the reaction Si3H8* + Cl* → SiH3SiH2SiH2* + HCl* on Si-terminated tetragonal MoSi2(112) was studied in RPBE//rev-vdW-DF2, where its activation barrier from the separately adsorbed reactants equals 1.67 eV.

the reaction TiCpCl2* + Al(CH3)2Cl2* → Ti(CH3)CpCl2* + Al(CH3)Cl2* on Al-terminated Al3Ti(110) was studied in optB88-vdW//rev-vdW-DF2 (remark: the same calculation in rev-vdW-DF2 missed its lab check; only an estimate, as no saddle converged; further bonds break past the saddle), where its activation barrier from the separately adsorbed reactants equals 1.86 eV.

Within rev-vdW-DF2, CH3CHC(O)CHCCC* + O* → CH2CHC(O)CHCCC* + OH* on Ir(211) (remark: this method missed its lab check) is found to have an activation barrier from the separately adsorbed reactants of 1.96 eV.

Within rev-vdW-DF2, CH2C* + O* → CHC* + OH* on Co(0001) (remark: this method missed its lab check) is found to have an activation barrier from the separately adsorbed reactants of 1.37 eV.

the reaction Al(C2H5)3Br* + ScBr2* → Al(C2H5)2Br* + Sc(C2H5)Br2* on Al/Sc-terminated Al3Sc(111) was studied in r²SCAN+rVV10//rev-vdW-DF2 (remark: the same calculation in rev-vdW-DF2 missed its lab check; the saddle is only one stage's, and another may be higher; DFT didn't follow the whole path), where its activation barrier from the separately adsorbed reactants equals 0.33 eV.

the reaction Rh(CH2CHCHCH2)(Cp)* + O* → Rh(CH2CHCHCH)(Cp)* + OH* on Rh(111) was studied in RPBE//rev-vdW-DF2, where its activation barrier from the separately adsorbed reactants equals 1.81 eV.

Within rev-vdW-DF2, Ta(CH3)Br4* + H* → TaBr4* + CH4* on Al-terminated Al3Ta(110) (remark: this method missed its lab check; a lower minimum lies just before the saddle) is found to have an activation barrier from the separately adsorbed reactants of 0.45 eV.

the reaction of adsorbed SiCl with adsorbed H to form adsorbed HCl and adsorbed Si on ruthenium (0001) was studied in optB88-vdW//rev-vdW-DF2 (remark: the same calculation in rev-vdW-DF2 missed its lab check; probably too high; only an estimate, as no saddle converged), where its activation barrier from the separately adsorbed reactants equals 1.96 eV.

Within optB88-vdW//rev-vdW-DF2, fluorine-assisted abstraction NH3* + F* → NH2* + HF* on Ni-terminated δ-Ni2Si(100) (axes b < a < c) (remark: the same calculation in rev-vdW-DF2 missed its lab check) is found to have an activation barrier from the separately adsorbed reactants of 1.20 eV.

CH3CCH3* + O* → CH3CCH2* + OH* on W(110) was studied in rev-vdW-DF2 (remark: this method missed its lab check), where its activation barrier from the separately adsorbed reactants equals 1.18 eV.

Within r²SCAN+rVV10//rev-vdW-DF2, the reaction Mo(PhEt)2* + O* → Mo(PhEt)* + cyclo[C(CH2CH3)CHCH(O)CHCHCH]* on Mo(111) (PhEt: ethylbenzene) (remark: the same calculation in rev-vdW-DF2 missed its lab check; only an estimate, as no saddle converged; the top lies below the separated reactants or products) is found to have an activation barrier from the separately adsorbed reactants of -0.18 eV.

Within r²SCAN+rVV10//rev-vdW-DF2, the reaction Cu(dmap)* + H* → Cu* + Hdmap* on Al-terminated θ-CuAl2(001) (Hdmap: 1-dimethylamino-2-propanol, dmap: 1-dimethylamino-2-propoxide) (remark: the same calculation in rev-vdW-DF2 missed its lab check; the saddle is only one stage's, and another may be higher; DFT didn't follow the whole path) is found to have an activation barrier from the separately adsorbed reactants of 1.87 eV.

the reaction TiBr2* + H* → TiBr* + HBr* on N/Ti-terminated TiN(100) was studied in RPBE//rev-vdW-DF2 (remark: freeing the products takes more than this barrier; probably too high; only an estimate, as no saddle converged; a reactant or product has no intact minimum), where its activation barrier from the separately adsorbed reactants equals 2.32 eV.

the reaction Ta(N(CH3)2)* + H* → Ta* + HN(CH3)2* on N-terminated ε-TaN(10-11) was studied in r²SCAN+rVV10//rev-vdW-DF2 (remark: the same calculation in rev-vdW-DF2 missed its lab check; the saddle is only one stage's, and another may be higher; DFT didn't follow the whole path), where its activation barrier from the separately adsorbed reactants equals 2.48 eV.

Within r²SCAN+rVV10//rev-vdW-DF2, the reaction Ni(dmap)2* + H* → Ni(dmap)* + Hdmap* on Ni(111) (Hdmap: 1-dimethylamino-2-propanol, dmap: 1-dimethylamino-2-propoxide) (remark: the same calculation in rev-vdW-DF2 missed its lab check; the saddle is only one stage's, and another may be higher; DFT didn't follow the whole path) is found to have an activation barrier from the separately adsorbed reactants of 1.14 eV.

Within RPBE//rev-vdW-DF2, the surface step TaH* + H* → Ta* + H2* over Si-terminated TaSi2(10-12) (remark: the surface itself rearranges) is found to have an activation barrier from the separately adsorbed reactants of 0.98 eV.

Within optB88-vdW//rev-vdW-DF2, the reaction Ti(CH3CH(CH2)CH3)(CH3)Cl2* + H* → Ti(CH3)Cl2* + CH3CH(CH3)CH3* on Al-terminated γ-TiAl(110) (remark: the same calculation in rev-vdW-DF2 missed its lab check; a much lower path may exist) is found to have an activation barrier from the separately adsorbed reactants of 1.35 eV.

Within RPBE//rev-vdW-DF2, the reaction MoCp(NH)* + H* → Mo(NH)* + CpH* on Mo/N-terminated β-Mo2N(001) (remark: the saddle is only one stage's, and another may be higher; the barrier may be too low, as DFT didn't follow the whole path; DFT didn't follow the whole path; the saddle is mainly another motion than the bond's breaking) is found to have an activation barrier from the separately adsorbed reactants of 2.71 eV.

Within r²SCAN+rVV10//rev-vdW-DF2, the reaction TiCl4* + SiI3* → TiCl3* + SiClI3* on Si-terminated TiSi(210) (axes b < c < a) (remark: the same calculation in rev-vdW-DF2 missed its lab check; an adsorbate has partly split; close to its periodic image, so may depend on the cell's size; only an estimate, as no saddle converged) is found to have an activation barrier from the separately adsorbed reactants of 1.61 eV.

the surface step NbCl* + H* → Nb* + HCl* over Si-terminated NbSi2(10-12) was studied in r²SCAN+rVV10//rev-vdW-DF2 (remark: the same calculation in rev-vdW-DF2 missed its lab check), where its activation barrier from the separately adsorbed reactants equals 3.02 eV.

Within optB88-vdW//rev-vdW-DF2, the reaction SiH4* + Cl* → SiH3* + HCl* on Si-terminated C54-TiSi2(111) precovered with 10.3 Cl per nm² (surface cell area 1.36 nm²) (remark: the same calculation in rev-vdW-DF2 missed its lab check on clean surfaces' barriers; the surface itself rearranges; the layer rearranges into a lower form than its reference; the layer has a lower arrangement that the search missed; the layer rearranges into a higher form than its reference, and a lower one may exist; may include a further rebuilding of the surface; a lower path may have been missed; only an estimate, as no saddle converged) is found to have an activation barrier from the separately adsorbed reactants of 2.34 eV.

the reaction Co(tmeda)Cl2* + Al(N(CH3)2)2* → Co(tmeda)Cl* + Al(N(CH3)2)2Cl* on Al/Co-terminated CoAl(110) (tmeda: tetramethylethylenediamine) was studied in r²SCAN+rVV10//rev-vdW-DF2 (remark: the same calculation in rev-vdW-DF2 missed its lab check; the energy of spin polarization is rev-vdW-DF2's; close to its periodic image, so may depend on the cell's size; may be too high, as its change with spin is borrowed; only an estimate, as no saddle converged; the slab's lower magnetic state isn't used), where its activation barrier from the separately adsorbed reactants equals 0.41 eV.

the reaction RhH(PF3)2* + H* → Rh(PF3)2* + H2* on Al/Rh-terminated RhAl(110) was studied in RPBE//rev-vdW-DF2 (remark: a much lower path may exist; only an estimate, as no saddle converged), where its activation barrier from the separately adsorbed reactants equals 1.65 eV.